Calculated properties

Compound	Space group	Case	Method	Remark	Result
intermediate in the insertion channel leading to CH3B(CH3)GeH2CH3 in the gas-phase B(CH3)3 + GeH2 reaction	-	singlet, with both the old and the new bonds	ωB97M-V//ωB97X-D3(BJ)	not checked against measurements	298 K enthalpy referenced to the isolated reactants -47.6 kJ mol⁻¹
amorphous indium gallium zinc oxide with an atomic ratio of In:Ga:Zn = 1:4:1	-	Zn atom (bonded to 4 O; 2.31 Å from the defect) at interstitial H (charge +1; as a hydroxyl; nearest metals Ga at 2.3 Å, Zn at 2.3 Å, Ga at 2.4 Å, Ga at 2.5 Å and In at 2.8 Å)	HSE06 on r2SCAN geometries	such values missed their lab check; a learned potential made the glass	zinc-67 quadrupolar coupling C_Q 29.7 MHz
reaction Pt(CH3)2(Cp)* → Pt(CH3)2* + (Cp)* on Pt(111)	-	-	r2SCAN+rVV10//rev-vdW-DF2	the same calculation in rev-vdW-DF2 missed its lab check; an adsorbate's ring lies on the surface, and has nearly left its metal	forward barrier E_a,fwd, referenced to the adsorbed reactant 0.49 eV
β-Ga2O3	-	Sn incorporated on the Ga sublattice neighboring Li incorporated on the Ga sublattice, charge -1, on the Ga site with 6 O at 1.94 to 2.07 Å	r²SCAN	-	net atomic charge from Bader analysis for one O atom 1.3 Å from the center of the defect -1.29 e; net atomic charge from Bader analysis for one O atom 1.6 Å from the center of the defect -1.30 e; net atomic charge from Bader analysis for one O atom 2.4 Å from the center of the defect -1.29 e; mean Bader charge per atom for 2 O atoms lying 2.6 Å from the defect center -1.31 e; net atomic charge from Bader analysis for one O atom 2.7 Å from the center of the defect -1.32 e; net atomic charge from Bader analysis for one Ga atom 2.8 Å from the center of the defect 2.00 e
monoclinic HfO2	-	Ti incorporated on the Hf sublattice neighboring N incorporated on the O sublattice, charge +2, spin 1/2, on the O site with 3 Hf at a mean 2.08 Å, about C1 symmetry, nucleus: Ti with 6 O at 1.92 to 2.26 Å and 1 N at 2.01 Å, part of the defect, 2.01 Å from the atom with the most spin	PBEsol on HSE06 geometries	transition-metal guests' couplings missed their lab check; much of the isotropic part may be the PAW potential's error; the orbital term is left out, and may be large	isotropic part of the ⁴⁷Ti hyperfine tensor 0.83 MHz
diffusion of the pair of substitutional Ru and a vacancy on Al sites along the coincidence interface of Al3Sc(111) with O-terminated α-quartz SiO2(0001)	-	matched at 3:4 surface cells, rotated by 30°, SiO2 strained by 1.7% and 1.7%	r²SCAN	this method missed its lab check; an idealized interface; a lower structure may exist	E_m along [10-1] 2.18 eV; E_m along [-12-1] 2.18 eV; migration barrier along the easiest direction, referenced to bulk 0.15 eV; migration barrier in the easiest direction minus the bulk's, plus the segregation energy -2.22 eV
amorphous oxide of In and Ga in the atomic ratio 1:5	-	O atom (of a hydroxyl; neighbours Ga at 1.95 Å (which has 5 O), In at 2.20 Å (6 O); H at 0.969 Å; 0.97 Å from the defect) at interstitial H (charge -1; as a hydroxyl; nearest metals Ga at 2.5 Å, In at 2.7 Å, Ga at 2.7 Å, Ga at 2.9 Å and Ga at 2.9 Å)	r²SCAN	not checked against measurements; a learned potential made the glass; metals trap two of the electrons, and in HSE06 such forms are almost never as stable as charge +1; without the cell's charged background, about 0.2 eV higher per unit of positive charge; with the core hole its sign may differ	initial-state chemical shift of the O 1s binding energy from its mean in the defect-free film 0.27 eV; initial-state O 1s core-level binding energy shift relative to the same atom in the defect-free structure 0.70 eV
N on Si's site near the interface of pseudomorphic Si0.75Ge0.25 on Si(001)	-	0.3 Å into the Si from interface 1	TASK	one site in one model; the same calculation in HSE06 missed its lab check	ε(0/-1) − E_VBM, Si0.75Ge0.25 0.52 eV
amorphous oxide of Ga and Zn in the atomic ratio 5:1	-	Zn atom (bonded to 4 O at 1.86 to 2.06 Å), defect-free, quenched sample 4	r2SCAN with semicore states	such values missed their lab check; a learned potential made the glass	zinc-67 quadrupolar coupling C_Q -29.2 MHz
gaseous CH2CHO	-	name: vinoxy radical	binary-encounter-Bethe (BEB) theory on G0W0 levels//ωB97X-D3(BJ)	not checked against measurements	electron impact energy at maximum σ_ion 84 eV
AlN	-	missing N atom neighboring Ca incorporated on the Al sublattice, charge +2, atom: Ca with 4 N at 2.21 to 2.86 Å, part of the defect	r2SCAN ΔSCF	such values missed their lab check, which had only other elements	Ca 2p core-level binding energy shift relative to substitutional Ca on the Al site in charge state -1 2.84 eV; initial-state Ca 2p binding-energy shift with respect to the Ca_Al defect with charge -1 3.05 eV; core-hole screening contribution to the Ca 2p binding-energy shift with respect to substitutional Ca_Al with charge -1 -0.21 eV
α-cristobalite SiO2(101) surface with 4.9 single silanol groups/nm²	-	reaction O-InMe2* + H2Se → O-InMe(SeH)* + CH4 (co-reactant's ligand exchange; following O-H* + InMe3 → O-InMe2* + CH4; the grafted In is bonded to one O and one OH of the surface), 1.63 nm² cell	r2SCAN+rVV10	not checked against measurements	ΔE_ads of the pre-reaction complex (negative when bound) -0.42 eV; reaction energy from separated reactants to separated products -1.42 eV; E_rxn at the preferred site among those considered (non-interacting reactants to non-interacting products) -1.54 eV; energy of reaction with all products still adsorbed, relative to the isolated reactants -1.55 eV; ΔE for desorption of the volatile product 0.13 eV
threefold-coordinated Si defect (bonded to three Si) to which H is added, near the interface of HfSiO4 on (001)-oriented Si	-	0.6 Å into the Si from interface 2, the lower (001) face of Si against HfSiO4	HISS	one site in one model; a lower structure may be missing; the same calculation in HSE06 missed its lab check	energy released on binding a free H atom, with the defect in charge state 0 both before and after 3.51 eV; binding energy referenced to a single H atom in vacuum (p-type limit with E_F at the Si VBM, positive for exothermic binding) 3.31 eV; E_b vs. free H atom (E_F at Si midgap, positive if bound) 3.51 eV; BE relative to gas-phase atomic H (E_C − E_F = 0 in Si, positive = favorable binding) 3.31 eV
amorphous GeSe network	-	reaction Ge-Ge + H2S → Ge-SH + H-Ge of one molecule with one Ge-Ge bond, at one 2.59 Å bond picked for a low transition state, with the attacked Ge bonded to 3 Se and 1 Ge, and the leaving Ge to 2 Se and 2 Ge at angles of 95°, 100° and 168° to the bond	r2SCAN+rVV10	barely checked against measurements; a learned potential made the glass; other bonds change too; probably about 0.2 eV too low, to judge by coupled cluster on molecules; a higher saddle may lie on the way	transition-state energy relative to the gas-phase molecule and pristine glass 1.13 eV; E_TS − E(lowest state of the molecule beside the bond) 1.04 eV
α-In2Se3-structured bilayer In2S3 with cation coordination 6-4-4-6 and site sequence AcBbA BcCaB from bottom to top	-	at -2% biaxial strain, sites lettered from the bottom, anions in capitals	rev-vdW-DF2 with spin-orbit coupling	not checked against measurements; a layer's own planes slip at some shifts, so it may keep its form only by symmetry	electrostatic potential offset Δφ of the upper layer relative to the lower (averaged over atomic positions) -0.6 mV
WN	Pm-3m, no. 221	B interstitial defect, most stable site, B next to 6 W, B taken from B2H6 with release of H2	RPBE on rescaled r2SCAN geometries	not checked against measurements	heat of solution without zero-point correction -0.04 eV; impurity solution energy after r2SCAN zero-point correction -0.33 eV